Computed values

Task: estimate the r2SCAN result for a (11-20)-oriented surface of AlB2-type uranium disilicide (4.0 Å film).
Answer: mean density of states in a window of roughly ±0.2 eV centred on EF 0.939 states/eV per atom, spin polarization near the Fermi level 61.79 % and maximum local spin moment 2.238 μ_B

Q: What does r2SCAN+SOC give for a (100)-oriented surface of orthorhombic Sc2Ru3Al intermetallic (Cmmm, No. 65) (6.5 Å film) (remark: doubtful)?
A: The mean density of states in a window of roughly ±0.2 eV centred on EF is 0.932 states/eV per atom.

Task: estimate the vdW-DF2 result for a (110)-oriented surface of monoclinic ScPdIn2 intermetallic (C2/m, No. 12) (11.2 Å film).
Answer: mean density of states in a window of roughly ±0.2 eV centred on EF 0.765 states/eV per atom

Q: What does r2SCAN give for the (110) surface of NaO3 (Imm2) (13.4 Å film) (remark: doubtful: the cells may differ in a second way, such as a distortion that only some of them made, so their differences needn't come from the stated change)?
A: The mean density of states in a window of roughly ±0.2 eV centred on EF is 0.287 states/eV per atom.

Task: estimate the HSE06 result for a (010)-oriented surface of orthorhombic Ta2Rh3 intermetallic (Fdd2, No. 43) (6.6 Å film).
Answer: mean density of states in a window of roughly ±0.2 eV centred on EF 0.591 states/eV per atom

Q: What does r2SCAN give for the (110) surface of Mn2CoSb (F-43m) (4.2 Å film)?
A: The mean density of states in a window of roughly ±0.2 eV centred on EF is 0.533 states/eV per atom, the spin polarization near the Fermi level is -59.37 % and the maximum local spin moment is 3.951 μ_B.

Q: What does r2SCAN give for the (0001) surface of Sn (P63/mmc) (22.7 Å film, hydrogen-capped)?
A: The mean density of states in a window of roughly ±0.2 eV centred on EF is 0.019 states/eV per atom.

Q: What does r2SCAN give for a (010)-oriented surface of orthorhombic Y3RhPd2In2Sn (Amm2, No. 38) (6.6 Å film)?
A: The mean density of states in a window of roughly ±0.2 eV centred on EF is 0.753 states/eV per atom.